PBE0 run on LuCdF5 [P21/c] finished: formation energy = -3.41 eV/atom
r2SCAN+U run on MnV2F6 [C2/m] finished: formation energy = -2.94 eV/atom
r²SCAN run on NbSiO4 [I41/amd] finished: formation energy = -2.81 eV/atom
r2SCAN+rVV10 run on Al3Se4 [P-3m1] finished: formation energy = -0.82 eV/atom
HSE run on zircon-type ScPO4 finished: formation energy = -3.06 eV/atom
r2SCANh run on CrKr2F10 [R-3m] finished: formation energy = -1.08 eV/atom
r2SCAN+rVV10 run on BaSr3Sb4Se8F4 [P1] finished: formation energy = -1.92 eV/atom
r2SCAN+rVV10 run on MgCdP4 [Pc] finished: formation energy = -0.32 eV/atom
r²SCAN run on LaNiAsO6 [P6322] finished: formation energy = -2.00 eV/atom
r2SCAN+rVV10 run on Sn3TeS5 [P31m] finished: formation energy = -0.43 eV/atom
r2SCAN+rVV10 run on Ga2Te5 [P4/mcc] finished: formation energy = -0.21 eV/atom
r²SCAN run on Ge2As2S7 [P-1] finished: formation energy = -0.29 eV/atom